First-principles data

| Compound | Case | Method | Remark | log10(r/s⁻¹) for barrier crossing per vacant site from the gas at 1 Torr and 25 °C | log10(r/s⁻¹) for barrier crossing per vacant site from the gas at 1 Torr and 250 °C | log10(r/s⁻¹) for barrier crossing per vacant site from the gas at 1 Torr and 600 °C | Base-10 logarithm of the first-order rate constant in s⁻¹ for reaction of the adsorbed reactant at 25 °C | Base-10 logarithm of the first-order rate constant in s⁻¹ for reaction of the adsorbed reactant at 250 °C | Base-10 logarithm of the first-order rate constant in s⁻¹ for reaction of the adsorbed reactant at 600 °C |
|---|---|---|---|---|---|---|---|---|---|
| α-cristobalite SiO2(101) slab terminated by 4.9 single Si–OH groups per nm² of surface | etch step (*O)3Si(NH2) + HCl(g) → (*O)3SiCl + NH3(g) (HCl replacing NH2), lateral cell size: 1.63 nm² | transition-state theory on RPBE//r2SCAN+rVV10 | r2SCAN+rVV10 missed its lab check on barriers; a higher saddle may lie on the way; the saddle covers only a later part of the step | -6.9 | -2.8 | -0.6 | -2.2 | 4.5 | 8.2 |